Within r²SCAN+rVV10 shifted to the HSE06 gap, C30H32N2O8 in P-1, triclinic is found to have a refractive index at long wavelengths of 1.80, an electronic permittivity of 3.25, a refractive index at 589 nm of 1.90, a birefringence at long wavelengths of 0.417, a birefringence at 589 nm of 0.584 and a Abbe number of 7.4.
Within r²SCAN, Mg2Rh3Al5 in C2/c, monoclinic is found to have a plasma frequency of 3.13 eV, a rms Fermi velocity of 4.09 ×10⁵ m/s, a resistivity times mean free path of 23.5 ×10⁻¹⁶ Ω m², a lowest plasma frequency of 2.60 eV, a highest plasma frequency of 3.69 eV and a resistivity times mean free path along best axis of 18.7 ×10⁻¹⁶ Ω m².
Within r²SCAN, La2Rh2Cu in C2/c, monoclinic is found to have a volume of 21.3 Å³ per atom.
Ca2CuAuSb2 in Pm, monoclinic was studied in r²SCAN, where its mean Bader charge (Ca) equals 1.40 e, its mean Bader charge (Cu) equals -0.36 e, its mean Bader charge (Au) equals -1.00 e and its mean Bader charge (Sb) equals -0.72 e.